{"compound": "PbHgS2", "space_group": "P3m1", "method": "LDA", "mh* (harmonic average over directions) [m0]": 0.602}
{"compound": "ScInO3", "space_group": "R32", "method": "LDA", "remark": "doubtful", "mh* (harmonic average over directions) [m0]": 1.484}
{"compound": "RbAgSe", "space_group": "F-43m", "method": "GGA-PBE", "mh* (harmonic average over directions) [m0]": 0.276}
{"compound": "tungsten difluoride dioxide (WO2F2)", "space_group": "Pmc21", "system": "-2% (100) biaxial strain", "method": "rev-vdW-DF2", "remark": "doubtful", "mh* (harmonic average over directions) [m0]": 1.631}
{"compound": "anti-Ruddlesden-Popper Sr4P2O", "system": "+4.5% (001) biaxial strain", "method": "revPBE+D3(BJ)", "mh* (harmonic average over directions) [m0]": 0.514}
{"compound": "HfZr4O10", "space_group": "I4/mmm", "system": "biaxially strained by -2.25% in the (001) plane, cell otherwise fixed", "method": "SCAN", "mh* (harmonic average over directions) [m0]": 0.723}
{"compound": "HfGe4SiN8", "space_group": "C2/m", "system": "-2.25% axial strain along [001] at fixed cross-section", "method": "GGA-PBEsol", "mh* (harmonic average over directions) [m0]": 0.491, "uniaxial normal stress (compression negative) [GPa]": -11.05}
{"compound": "Ga2AlP2Sb", "space_group": "Imm2", "method": "r²SCAN", "mh* (harmonic average over directions) [m0]": 0.214}
{"compound": "HfSiC2", "space_group": "R3m", "method": "GGA-PBEsol", "remark": "doubtful", "mh* (harmonic average over directions) [m0]": 1.218}
{"compound": "In2SeS", "system": "ultrathin sheet", "method": "GGA-PBE", "mh* (harmonic average over directions) [m0]": 4.653}
{"compound": "Ba2HfZrO6", "space_group": "P4/mmm", "method": "vdW-DF", "remark": "doubtful", "mh* (harmonic average over directions) [m0]": 1.237}
{"compound": "In2Al5BN8", "space_group": "P3m1", "method": "GGA-PBE", "mh* (harmonic average over directions) [m0]": 0.746}